First-principles data

r²SCAN+rVV10 run on the head-to-tail 90° domain wall on (011) in polar orthorhombic (Pca21) Hf0.75Zr0.25O2, a twin that exchanges b and c, by the operation (-a,c,b), cations ordered with one Zr in each 12-atom cell (remark: not checked against measurements) finished: calculated band gap (of a single domain, on the supercell's k-mesh) = 4.70 eV, calculated band gap (with the walls, on the supercell's k-mesh) = 4.31 eV, VBM energy measured from the VBM of a single domain = 0.09 eV, ΔEc relative to a single domain = -0.29 eV, size of the potential step across the wall = 0.36 eV
RPBE on rescaled r²SCAN geometries run on RhAl (Pm-3m), free-standing 0.63 nm thick (110) film, 3 atomic layers, with 8 Cl atoms/nm² adsorbed in an ordered layer on the top face, 300 K, current along [001] (remark: not checked against measurements; the adsorbed atoms are so close that they probably repel and overlap) finished: width-normalized ballistic conductance = 5.57 G₀/nm, ballistic conductance normalised to cross-sectional area = 0.674 ×10¹⁵ S/m², bulk-normalized ballistic conductance per area = 1.41, (σ/τ)/(σ/τ)_bulk at equal constant τ = 1.07, ballistic conductance normalized to the clean-film value in the same crystallographic direction = 0.848